Within r2SCAN ΔSCF on r2SCAN+rVV10 geometries, a surface N atom (bonded to Si, and to Mo of the adsorbate; 0.6 Å below the adsorbate-free surface's top heavy atom) beside reacted MoF6 (split into F5Mo (on N) and F (on Si)) on a-Si₃N₄ with 4.3 NH₂/nm² and 4.3 NH/nm² (surface concentration Γ = 0.86 nm⁻²) (remark: its lab check passed, but had no case like this; one small patch, and a learned potential made the glass; the surface is metastable, as it has a lower form; other products may be lower; less sure, as electrons probably drifted into a level that the hole pulls down) is found to have a core-level N 1s binding energy (from the vacuum level of the adsorbate-free surface, calibrated to one measured line) of 401.43 eV, a core-level N 1s binding-energy shift (relative to the substrate's own line) of 0.42 eV and a final-state (screening) part of the N 1s shift (relative to the substrate's own line) of -0.37 eV. An N atom (in C12H34N4Zr; bonded to H, 2 C and Zr; donating an H bond to O) of reacted Zr(NEtMe)4 (turned into C12H34N4Zr (with H2 from the slab, on O)) on non-crystalline SiO₂ carrying 4.1 OH per nm² of surface (surface concentration Γ = 0.69 nm⁻²) was studied in HSE06 ΔSCF on r2SCAN+rVV10 geometries (remark: its lab check passed, but had no case like this; one small patch, and a learned potential made the glass; the surface is metastable, as it has a lower form; other products may be lower), where its core-level N 1s binding energy (from the vacuum level of the adsorbate-free surface, calibrated to one measured line) equals 405.22 eV.